First-principles data

Formula	Space group	Functional	Maximum sphere-projected spin moment [Bohr magnetons]
tetragonal Ti₂V₂Co	I4/mmm	r²SCAN	1.19